Calculated properties

DFT (LDA) predicts that tetragonal Ca2MgNBi (P4/mmm, no. 123) (remark: doubtful: the cell and its end members may not have kept one structure) has a mixing energy relative to Ca3NBi and Mg3NBi in the Pm-3m structure of -8.836 meV per atom.